{"formula": "Al2O3 on Al0.25Ga0.75N(0001)", "case": "N atom (bonded to 1 Al at 1.87 Å and 3 Ga at 1.94 to 1.97 Å; 3.3 Å from the defect's centre; 6.1 Å into the Al0.25Ga0.75N from the interface at the N face (000-1) of Al0.25Ga0.75N) at an N vacancy (charge 0; spin moment 1 μB; 6.1 Å into the Al0.25Ga0.75N from the interface at the N face (000-1) of Al0.25Ga0.75N) in a stack", "xc": "PBEsol ΔSCF on HSE06 geometries", "remark": "atoms' shifts narrowly missed their lab check; one small model of the interface; the glass has partly ordered; the mean of any spin-split line", "N 1s CLS vs. the mean BE in the defect-free Al0.25Ga0.75N interior [eV]": -0.26}
{"formula": "β-silicon nitride", "sg": "P63/m, hexagonal", "case": "point defect Pb(Si), charge -2, atom: N with 2 Si at 1.67 Å and 1 Pb at 2.23 Å, 2.0 Å from the defect", "xc": "HSE06 ΔSCF on r2SCAN geometries", "remark": "such values missed their lab check", "ΔEB(N 1s) relative to the same site in the perfect lattice [eV]": -2.56, "N 1s core-level binding energy shift relative to the average over N sites in the perfect crystal [eV]": -2.46}
{"formula": "bare Ir(111)", "case": "N atom (in C6H18N3Sn; bonded to 2 C and Sn) of reacted Sn(NMe2)4 (split into C6H18N3Sn (on Ir) and C2H6N (on Ir)), coverage 0.98 per nm²", "xc": "RPBE ΔSCF on r2SCAN+rVV10 geometries", "remark": "not checked against measurements; other products may be lower; the hole is probably overscreened in this small cell; a charge-transfer final state, so the main line may lie higher", "N 1s core-electron binding energy shift (ΔCEBE) relative to N attached to 2 C and one Sn in gaseous TDMASn, corrected by adding the work function of the surface without adsorbates [eV]": 0.08}
{"formula": "Si3N4/Al0.25Ga0.75N (polar faces)", "case": "N atom (bonded to 3 Si at 1.76 to 1.82 Å; 3.3 Å from the defect's centre; 1.5 Å into the amorphous Si3N4 from the interface at the N face (000-1) of Al0.25Ga0.75N) at an N vacancy (charge +1; 1.4 Å into the amorphous Si3N4 from the interface at the N face (000-1) of Al0.25Ga0.75N) in a stack", "xc": "PBEsol ΔSCF on HSE06 geometries", "remark": "atoms' shifts narrowly missed their lab check; one small model of the interface; atoms move off their sites", "ΔEB(N 1s) relative to the same atom in the defect-free system [eV]": 0.12, "initial-state contribution to the N 1s core-level shift relative to the same atom without the defect [eV]": 0.12, "final-state relaxation contribution to the N 1s BE shift vs. the same atom with no defect [eV]": 0.00}
{"formula": "clean amorphous InGaZnO4 surface", "case": "N atom (bonded to 2 C and Ti, and to Ga of the surface) of intact adsorbed Ti(NMe2)4, coverage 0.86 per nm²", "xc": "r2SCAN ΔSCF on r2SCAN+rVV10 geometries", "remark": "not checked against measurements; one small patch, and a learned potential made the glass; at best metastable, as a reacted form is lower", "N 1s core-level shift with respect to N bound to 2 C and Ti in gaseous Ti(NMe2)4 [eV]": 1.21, "initial-state part of the N 1s shift (relative to N bonded to 2 C and Ti in gaseous Ti(NMe2)4) [eV]": 2.28, "final-state (screening) part of the N 1s shift (relative to N bonded to 2 C and Ti in gaseous Ti(NMe2)4) [eV]": -1.07}
{"formula": "diamond cubic Si", "sg": "Fd-3m", "case": "N on Si's site next to S on Si's site, charge +1, atom: N with 3 Si at 1.83 to 1.84 Å, part of the defect", "xc": "r2SCAN ΔSCF", "remark": "such values missed their lab check; one k-point can split like atoms by about 0.3 eV", "N 1s XPS chemical shift vs. N on the Si site (q = -1) [eV]": 0.81, "initial-state component of the N 1s XPS chemical shift, referenced to nitrogen substituting for silicon in the -1 charge state [eV]": 0.65, "core-hole screening contribution to the N 1s binding-energy shift with respect to substitutional N_Si with charge -1 [eV]": 0.16}
{"formula": "aluminum nitride (AlN)", "case": "Si(Al)-V(Al) associate, charge -2, atom: N with 3 Al at 1.78 to 1.80 Å, 2.1 Å from the defect", "xc": "r2SCAN ΔSCF", "remark": "such values missed their lab check", "N 1s core-level shift relative to the perfect crystal [eV]": -2.64, "N 1s BE shift due to initial-state effects, relative to the perfect lattice [eV]": -2.56, "final-state relaxation contribution to the N 1s BE shift from the perfect-lattice value [eV]": -0.08}
{"formula": "F/a-SiO2 at 4.1 F atoms nm⁻²", "case": "N atom (bonded to 2 C, and to Si of the surface) of intact adsorbed pyridine, coverage 0.69 per nm²", "xc": "PBEsol ΔSCF on r2SCAN+rVV10 geometries", "remark": "not checked against measurements; one small patch, and a learned potential made the glass; the surface is metastable, as it has a lower form", "core-level N 1s binding-energy shift (relative to N bonded to 2 C in gaseous pyridine) [eV]": 1.59}
{"formula": "CoSi2(111) without adsorbates, its outer trilayer consisting of one Co plane between two Si planes", "case": "N atom (bonded to 2 C and Hf) of intact adsorbed Hf(NEtMe)4, coverage 0.91 per nm²", "xc": "r2SCAN ΔSCF on r2SCAN+rVV10 geometries", "remark": "not checked against measurements; the hole is probably overscreened in this small cell", "core-level N 1s binding-energy shift (relative to N bonded to 2 C and Hf in gaseous Hf(NEtMe)4, after adding the adsorbate-free surface's work function) [eV]": 0.61, "final-state (screening) part of the N 1s shift (relative to N bonded to 2 C and Hf in gaseous Hf(NEtMe)4, after adding the adsorbate-free surface's work function) [eV]": -1.51}
{"formula": "Si3N4/GaN (polar faces)", "case": "N atom (bonded to 2 Si at 1.60 to 1.62 Å with an angle of 144°; 2.8 Å from the defect's centre; 3.5 Å into the amorphous Si3N4 from the interface at the Ga face (0001) of GaN) at an N vacancy (charge -1; 5.1 Å into the amorphous Si3N4 from the interface at the Ga face (0001) of GaN) in a stack", "xc": "HSE06 ΔSCF", "remark": "atoms' shifts narrowly missed their lab check; one small model of the interface; includes a wider rearrangement of the stack; includes this model's interface dipole", "N 1s CLS vs. the mean BE in the defect-free GaN interior [eV]": -2.50}
{"formula": "diamond (carbon)", "case": "N(C)-O(C) associate, charge -1, atom: N with 3 C at 1.44 to 1.46 Å, part of the defect", "xc": "r2SCAN ΔSCF", "remark": "such values missed their lab check", "N 1s XPS chemical shift vs. N on the C site (q = +1) [eV]": -5.02, "initial-state component of the N 1s XPS chemical shift, referenced to nitrogen substituting for carbon in the +1 charge state [eV]": -5.70, "core-hole screening contribution to the N 1s binding-energy shift with respect to substitutional N_C with charge +1 [eV]": 0.68}
{"formula": "Ru(0001) with a quarter monolayer of atomic oxygen adsorbed at hcp hollows in a (2×2) arrangement", "case": "N atom (bonded to N) of intact adsorbed N2, coverage 0.99 per nm²", "xc": "RPBE ΔSCF on r2SCAN+rVV10 geometries", "remark": "not checked against measurements", "N 1s BE shift vs. N bound to N in N2(g), with the adsorbate-free surface's work function added [eV]": -5.98}
{"formula": "clean monoclinic ZrO2(-111) slab", "case": "N atom (bonded to 2 C and Hf; one of 2 alike) of intact adsorbed Hf(NMe2)4, coverage 0.75 per nm²", "xc": "PBEsol ΔSCF on r2SCAN+rVV10 geometries", "remark": "not checked against measurements", "N 1s BE shift from N attached to 2 C and one Hf in TDMAHf vapor [eV]": -0.67}
{"formula": "amorphous HfO2 surface with OH at an areal density of 6.7 nm⁻²", "case": "N atom (bonded to 3 C, and to Hf of the surface) of intact adsorbed NMe3, coverage 0.84 per nm²", "xc": "PBEsol ΔSCF on r2SCAN+rVV10 geometries", "remark": "not checked against measurements; one small patch, and a learned potential made the glass", "core-level N 1s binding-energy shift (relative to N bonded to 3 C in gaseous NMe3) [eV]": -0.19}
{"formula": "pristine MgO(100)", "case": "N atom (bonded to H and 2 C, and to Mg of the surface) of intact adsorbed HNMe2, coverage 0.71 per nm²", "xc": "r2SCAN ΔSCF on r2SCAN+rVV10 geometries", "remark": "not checked against measurements", "core-level N 1s binding-energy shift (relative to N bonded to H and 2 C in gaseous HNMe2) [eV]": -0.12, "initial-state part of the N 1s shift (relative to N bonded to H and 2 C in gaseous HNMe2) [eV]": 1.01, "final-state (screening) part of the N 1s shift (relative to N bonded to H and 2 C in gaseous HNMe2) [eV]": -1.13}
{"formula": "Si3N4/Si(001) interface", "case": "N atom (bonded to 1 H at 1.02 Å and 3 Si at 1.79 to 1.88 Å; bonded to the added H; 2.0 Å into the amorphous Si3N4 from the interface) at interstitial H (charge +1; 1.5 Å into the amorphous Si3N4 from the interface) in a stack", "xc": "r2SCAN ΔSCF on HSE06 geometries", "remark": "atoms' shifts narrowly missed their lab check; one small model of the interface", "ΔEB(N 1s) relative to the same atom in the defect-free system [eV]": 2.82}
{"formula": "4H-silicon carbide", "case": "N(C)-O(i) associate, 4H polytype, charge +1, on the C site with 4 Si at 1.88 to 1.90 Å, atom: N with 4 Si at 1.82 to 2.03 Å and 1 O at 2.25 Å, part of the defect", "xc": "PBEsol ΔSCF on r2SCAN geometries", "remark": "such values missed their lab check", "N 1s XPS chemical shift vs. N on the C site (q = +1) [eV]": -0.30}
{"formula": "pseudomorphic Al0.25Ga0.75N/GaN(0001)", "case": "N atom (bonded to 4 Ga at 1.94 to 1.96 Å; 5.0 Å from the defect's centre; 1.0 Å into the GaN from the interface at the N face (000-1) of GaN) at interstitial H (charge -1; 0.3 Å into the Al0.25Ga0.75N from the interface at the N face (000-1) of GaN) in a stack", "xc": "HSE06 ΔSCF", "remark": "atoms' shifts narrowly missed their lab check; one small model of the interface; the alloy is an ordered stand-in", "N 1s CLS vs. the mean BE in the defect-free GaN interior [eV]": -0.34}
{"formula": "SiO2 with an underlying Si3N4 layer", "case": "N atom (bonded to 1 H at 1.01 Å and 2 Si at 1.71 Å; 0.4 Å into the amorphous Si3N4 from the interface) in a stack", "xc": "PBEsol ΔSCF on HSE06 geometries", "remark": "atoms' shifts narrowly missed their lab check; one small model of the interface", "core-level shift (CLS) of N 1s from its mean binding energy at interior sites of the amorphous Si3N4 [eV]": 0.81, "initial-state component of the nitrogen 1s chemical shift from the mean peak position inside the amorphous Si3N4 [eV]": 0.20, "N 1s binding-energy shift due to final-state effects (reference: average line inside the amorphous Si3N4 film) [eV]": 0.61}
{"formula": "OH-terminated anatase TiO2(001) (4.7 terminal OH nm⁻²)", "case": "N atom (in C4H12N2Ti; bonded to 2 C and Ti, and to Ti of the surface) of the adsorbed product of the step O-H* + O-Ti(NMe2)3* → (O)2Ti(NMe2)2* + HNMe2 (earlier: Ti(NMe2)4 binds at O-H and loses NMe2 as HNMe2), coverage 0.78 per nm²", "xc": "r2SCAN ΔSCF on r2SCAN+rVV10 geometries", "remark": "not checked against measurements; the real surface's full reconstruction is left out; the product may have lower forms", "N 1s core-level shift with respect to N bound to 2 C and Ti in gaseous Ti(NMe2)4 [eV]": 0.82, "initial-state part of the N 1s shift (relative to N bonded to 2 C and Ti in gaseous Ti(NMe2)4) [eV]": 2.09, "final-state (screening) part of the N 1s shift (relative to N bonded to 2 C and Ti in gaseous Ti(NMe2)4) [eV]": -1.27}
{"formula": "wurtzite GaN", "sg": "P63mc", "case": "S on N's site next to interstitial N, charge 0, atom: N with 1 S at 1.64 Å and 3 Ga at 1.87 to 2.28 Å, 1.6 Å from the defect", "xc": "r2SCAN ΔSCF", "remark": "such values missed their lab check", "N 1s core-level shift relative to the perfect crystal [eV]": -0.39, "N 1s BE shift due to initial-state effects, relative to the perfect lattice [eV]": -0.69, "final-state relaxation contribution to the N 1s BE shift from the perfect-lattice value [eV]": 0.30}
{"formula": "pristine TiN(100)", "case": "N atom (in C2H6N; bonded to 2 C, and to Ti of the surface) of the adsorbed product of the step SiMe2(NMe2)2 → SiMe2(NMe2)* + NMe2*, coverage 0.86 per nm²", "xc": "PBEsol ΔSCF on r2SCAN+rVV10 geometries", "remark": "not checked against measurements; the product may have lower forms", "N 1s core-level shift relative to N bonded to 2 C and Si in gas-phase SiMe2(NMe2)2 after adding the work function of the adsorbate-free surface [eV]": -2.98}
{"formula": "Mo(110) with half a monolayer of O adsorbed at three-fold hollows in a (2×1) pattern", "case": "N atom (in C9H17N2Zr; bonded to 2 C and Zr, and to Mo of the surface) of reacted ZrCp(NMe2)3 (split into C9H17N2Zr (on Mo and O) and C2H6N (on Mo)), coverage 0.89 per nm²", "xc": "PBEsol ΔSCF on r2SCAN+rVV10 geometries", "remark": "not checked against measurements; other products may be lower", "N 1s binding energy shift relative to N bonded to 2 C and Zr in gas-phase CpZr(NMe2)3, with the work function of the adsorbate-free surface added [eV]": 0.77}
{"formula": "Si4O5N2 on Si(001)", "case": "N atom (bonded to 1 H at 1.03 Å and 3 Si at 1.78 to 1.84 Å; bonded to the added H; 4.0 Å into the amorphous Si4O5N2 from the interface) at interstitial H (charge +1; 4.9 Å into the amorphous Si4O5N2 from the interface) in a stack", "xc": "HSE06 ΔSCF", "remark": "atoms' shifts narrowly missed their lab check; one small model of the interface", "EB − ⟨EB⟩ for N 1s (average taken inside the amorphous Si4O5N2 without the defect) [eV]": 3.30}
{"formula": "(111)-oriented bixbyite In2O3 with a bare surface", "case": "N atom (in C2H6N; bonded to 2 C, and to 2 In of the surface) of the adsorbed product of the step SiMe3(NMe2) → SiMe3* + NMe2*, coverage 0.56 per nm²", "xc": "HSE06 ΔSCF on r2SCAN+rVV10 geometries", "remark": "not checked against measurements; the product may have lower forms", "XPS chemical shift of N 1s with respect to N bonded to 2 C and one Si in gaseous (dimethylamino)trimethylsilane [eV]": -0.83}